DFT results

r2SCAN+SOC predicts that ZnSnSb2 (I-42d) (+1.5% uniaxial strain along [100]) has a cell volume per atom of 31.7 A^3/atom.

DFT (PBEsol) gives Ru₇V (P6̄m2) a bulk modulus of 329 GPa.